Calculated properties

According to DFT (PBEsol), Hg3PbTe4 (Amm2) has a ΔEf of -0.1 eV/atom.
According to HSE06 hybrid DFT, InCu2AgCo2 (P3m1) has a DOS near EF (about ±0.2 eV) of 0.263 states/eV per atom, a spin polarisation in the vicinity of the Fermi level of -15.78 % and a max. atomic spin moment ms of 1.907 μ_B.
According to PBEsol+D3, LuTeF (Cmcm) (remark: doubtful: it includes the strain energy of another functional's geometry) has a ΔEf of -2.5 eV/atom.
According to HISS+SOC, GaNb2C MAX phase (+1% uniaxial strain along [0001], other dimensions held) has a DOS near EF (about ±0.2 eV) of 0.327 states/eV per atom, a strain-induced change in total energy of 1.401 meV atom⁻¹ and a uniaxial normal stress (compression negative) of 3.250 GPa.
At the DFT-LDA level, ordered BaZn0.5Mg0.5 (Imm2) shows a calculated band gap Eg of 0.0 eV.
According to SevenNet-0 (machine-learned potential), YPO4 (I4_1/amd) has a lowest zone-center optical phonon frequency (negative if imaginary) of -605.3 1/cm.
According to DFT-LDA, TlKO (C2/m) (-3.6% uniaxial strain along [010]) has a calculated lowest direct band-gap energy E_dir of 1.742 eV.
At the HSE06 hybrid DFT level, CuAu-ordered GaP0.5As0.5 shows a calculated lowest direct band-gap energy E_dir of 1.791 eV. As measured, GaP0.5As0.5 (alloy, F-43m) has a smallest direct gap of 2.04 eV (polycrystal, 1e+17 carriers per cm³, 300 K, electroreflectance).